Formula	Symmetry	Case	Functional	Remark	Result	measured
TiPtSe2Te2	Cm	free-standing 2D crystal, 2 monolayers	DFT (LDA)	doubtful	electron affinity 4.95 eV	-
KLaZr2O6	I-42m	-	DFT-r2SCAN	-	harmonic mean of the directional hole effective masses 1.354 m_e	-
HfZrC2	R-3m	neutral Hf vacancy, 32-atom cell, from the pure elements	PET-OMat-S (machine-learned potential)	-	energy of formation 9.35 eV	-
L10 NiCu(110) slab	-	d_slab = 7.0 Å	DFT-PBEsol	-	electron work function 4.97 eV	-
CsBaI3(010) slab	Pnma	d_slab = 10.5 Å	WC	-	surface energy per unit area 0.23 J m-2	-
HZO (HfZrO4)	Pmmn	(100) facet, d_slab = 7.1 Å	DFT-PBEsol	-	ionization potential (IP) 5.85 eV	-
Be4TiV	F-43m	-	DFT (LDA)	-	mean density of states in a window of roughly ±0.4 eV centred on E_F 0.881 states/eV per atom; spin polarization near E_F -15.69 %; highest spin magnetic moment among all atomic sites 0.683 μ_B	-
Ti2NbN3	C2/m	-	SevenNet-0 (machine-learned potential)	-	arithmetic mean of the Voigt and Reuss shear moduli 97.97 GPa; Young's modulus (Voigt–Reuss–Hill average) 261.7 GPa	-
Mg3H4O5	P-3m1	Li_Mg (site 1 of 2), substituted fraction x = 1/12	r2SCAN+D3(BJ)	-	total spin moment m_s of the cell 1.001 μ_B; highest spin magnetic moment among all atomic sites 0.252 μ_B	-
GeCS4	I-4	Sb substituting for Ge, 1 in 5	DFT-PBEsol	-	total spin moment m_s of the cell 0.999 μ_B; highest spin magnetic moment among all atomic sites 0.119 μ_B	-
NbCo6Ge6	P6/mmm	-	DFT-PBEsol	-	mean density of states in a window of roughly ±0.4 eV centred on E_F 0.744 states/eV per atom	-
CuIn2PS2	I-4m2	-	DFT-PBEsol	-	volume 22.3 Å³/atom	-
W2MoS5Se	Cm	free-standing 2D crystal, 2 monolayers	LAK	doubtful	electron affinity 4.25 eV	-
rock-salt MgS	Fm-3m	neutral S vacancy, 32-atom cell, S-rich	PBE+D3	-	energy of formation 4.47 eV	-
Ti2CN(110) slab	P4/mmm	d_slab = 4.2 Å	DFT-PBEsol	-	electron work function 3.34 eV	-
4H-NbSe2	P-6m2	sheet, 5 layers	DFT-PBEsol	-	mean density of states in a window of roughly ±0.2 eV centred on E_F 0.867 states/eV per atom	-
Bi2Se3	-	Cl substituting for Se (6-fold site) in a sheet, under +1% of biaxial strain in its plane, 4.76% Cl	DFT-PBE	-	electron work function 4.36 eV	-
hafnium diselenide (HfSe2)	P-3m1	N_Se, 25% N-doped, under -0.5% (0001) epitaxial strain	DFT-PBEsol	-	theoretical energy gap between occupied and unoccupied states 0.000 eV	-
Al2AsSb	P1	Se_As (site 3 of 3), substituted fraction x = 1/6	DFT-r2SCAN	doubtful: it includes the strain energy of another functional's geometry	substitutional energy 0.58 eV	-
Sr2Pt5Cd5	Amm2	neutral v_Cd (next to 2 Cd and 6 Pt), 36-atom supercell, elemental reference states	DFT-PBEsol	-	energy of formation 1.06 eV	-
NbWS3Se	P3m1	neutral S vacancy (site 3 of 3), 24-atom cell, from the pure elements	DFT-PBE	doubtful: it includes the strain energy of another functional's geometry	energy of formation 3.32 eV	-
C15 CaNi2	Fd-3m	Hf_Ca, substituted fraction x = 1/8	DFT-PBE	doubtful: it includes the strain energy of another functional's geometry	substitutional energy -0.80 eV	-
TiCo3	-	(111) film, about 8 Å thick	DFT-PBEsol	-	electron work function 4.93 eV	-
CoPd2Ni5Si8	Pm	-	DFT-PBEsol	-	mean density of states in a window of roughly ±0.4 eV centred on E_F 0.278 states/eV per atom	-
PtZnGa2Al2(010) slab	R3m	d_slab = 6.3 Å	SevenNet-l3i5 (machine-learned potential)	-	surface energy per unit area 0.93 J m-2	-
Ge3Si	R-3m	neutral v_Ge (site 3 of 3), silicon-rich, 32 atoms/cell	DFT-PBEsol	-	energy of formation 2.16 eV	-
InAlAs2	P-3m1	-	DFT-r2SCAN	-	cell parameter a 3.864 Å; c lattice constant 6.402 Å	-
ferroelectric LN	R3c	-	DFT-PBE	-	theoretical max. energy gap near E_F 3.511 eV; theoretical energy gap between occupied and unoccupied states 3.511 eV	band gap 4.0 eV (trigonal)
Ag2HgSiTe4(100) slab	I-42m	d_slab = 9.3 Å	DFT (LDA)	-	average nearest-neighbor distance 2.580 Å; geometric slab thickness excluding atomic radii 9.490 Å; shortest nearest-neighbor distance 2.456 Å	-
Hf2Se3S3	Pm	free-standing 2D crystal, 3 monolayers	DFT (LDA)	-	theoretical bandgap energy 0.00 eV	-
W4Mo	C2/m	Mn_W (next to 8 W), substituted fraction x = 1/28	SevenNet-l3i5 (machine-learned potential)	-	substitutional energy 0.64 eV	-
Ta5NbAs2P4	Cm	-	WC	doubtful: it includes the strain energy of another functional's geometry	ΔE_f -0.88 eV atom⁻¹	-